Computed values

At the TPSS level, Au$_2$Cs$_2$Br$_5$I [Fmm2, No. 42] shows a calculated smallest direct gap of 0.634 eV.
According to GLLB-SC, ZrSiO4 [R-3m] has a calculated smallest direct gap of 7.715 eV.
According to DFT-r2SCAN, Mo$_3$WNb$_2$ [Cmm2, No. 35] (under biaxial strain of -3% in the (001) plane) has a density of states within about 0.2 eV of the Fermi energy of 0.498 states/eV per atom.
According to DFT-PBE, ScBi2FeO6 [R3] (-0.75% uniaxial strain along [0001]) (remark: not the ground state) has a maximum local spin moment of 4.137 μB.
According to DFT-PBEsol, SnZrPb$_2$O$_6$ [Pmm2, No. 25] (remark: doubtful) has a harmonic average of the effective mass of holes over crystal directions of 1.031 m_e.
According to DFT-PBE, MnO$_2$ (manganese(IV) oxide) [P4$_2$nm, No. 102] (under biaxial strain of -3% in the (001) plane) has a net spin moment of 0.00 μ_B/atom.
At the rSCAN level, Ag$_3$Au [Cmmm, No. 65] (-1.5% [001] uniaxial strain) shows a density of states within about 0.2 eV of the Fermi energy of 0.249 states/eV per atom.
According to DFT-PBE, PdBi [P2$_1$/c, No. 14] has a ΔH$_f$ of -0.29 eV/atom.